Computed values

a single C adatom on monolayer 1T-SnS2 was studied in r²SCAN+rVV10, where its minimum adatom–S distance at the TS of the lowest-barrier hop equals 1.70 Å, its saddle-point height over the outermost atom of the clean surface, lowest-energy hopping path equals 0.76 Å, its net Bader charge at the saddle point of the lowest-energy hopping path equals -0.39 e and its absolute Hirshfeld spin moment of the adatom at the saddle point of the easiest hop equals 0.50 μB.